Computed values

- Li₂CrSe₂ [I-42d]: r²SCAN+rVV10 magnetization M 0.80 μB per atom
- vacancy-ordered double perovskite Cs₂RuCl₆ [Fm-3m]: PBE magnetization M 0.22 μB per atom
- NbSCl [R3m]: PBEsol magnetization M 0.00 μB per atom
- FeVO₄ [I-4]: r²SCAN+U magnetization M 0.00 μB per atom